DFT results

Ga2AlAsSe3 [Cm] | PBEsol | orientationally averaged effective hole mass (harmonic average) 0.674 m_0